Computed values

[r2SCAN+rVV10] amorphous organosilicate dielectric (SiCOH) averaging 0.33 methyl groups per silicon atom (simulated as Si30C10O55H30), reaction Si-O + CH3OH → Si-OCH3 + H-O of one molecule with one Si-O bond, activated complex for one scissile bond (1.62 Å, chosen for a low TS), attacked Si center bound to 4 O, leaving-group O to 2 Si at 122° to the scissile bond (remark: the glass is a bond-switching model; a higher saddle may lie on the way): imaginary wavenumber with the rest of the glass held still = 857 cm-1, distance from the attacked Si to the leaving O = 1.87 Å, distance from the attacked Si to the molecule's O = 1.75 Å, distance from the molecule's O to the transferred H = 1.16 Å, distance from the leaving O to the transferred H = 1.24 Å
[r2SCAN+rVV10] organosilicate glass (SiCOH) with CH2 as a quarter of its bridges (modelled as Si32C16O48H32), reaction Si-C + H2S → Si-SH + H-C of one molecule with one Si-C bond, at one 1.9 Å bond picked for a low product, with the attacked Si bonded to 1 O and 3 C, and the leaving C to 2 H and 2 Si at angles of 108°, 109° and 117° to the bond, at the transition state (remark: the glass is a bond-switching model): imaginary wavenumber with the rest of the glass held still = 862 cm-1, distance from the attacked Si to the leaving C = 2.31 Å, distance from the attacked Si to the molecule's S = 2.39 Å, distance from the molecule's S to the transferred H = 1.45 Å, distance from the leaving C to the transferred H = 1.64 Å
[r2SCAN+rVV10] amorphous GeSe2, reaction Ge-Se + HCl → Ge-Cl + H-Se of one molecule with one Ge-Se bond, at one 2.44 Å bond picked for a low transition state, with the attacked Ge bonded to 2 Se, and the leaving Se to 2 Ge at an angle of 94° to the bond, at the transition state (remark: a learned potential made the glass; the attacked bond doesn't fully break): imaginary wavenumber with the rest of the glass held still = 273 cm-1, distance from the attacked Ge to the leaving Se = 2.58 Å, distance from the attacked Ge to the molecule's Cl = 2.59 Å, distance from the molecule's Cl to the transferred H = 1.56 Å, distance from the leaving Se to the transferred H = 1.73 Å
[r2SCAN+rVV10] amorphous hydrogenated silicon carbide (a-SiC:H) containing 42 at.% hydrogen (Si40C44H60 model), reaction Si-H + HBr → Si-Br + H2 of one molecule with one Si-H bond, at one 1.49 Å bond picked as typical, with the attacked Si bonded to 2 H and 2 C, and the leaving H to 1 Si, at the transition state (remark: the glass is a bond-switching model): imaginary wavenumber with the rest of the glass held still = 305 cm-1, distance from the attacked Si to the leaving H = 2.09 Å, distance from the attacked Si to the molecule's Br = 3.02 Å, distance from the molecule's Br to the transferred H = 2.28 Å, distance from the leaving H to the transferred H = 0.79 Å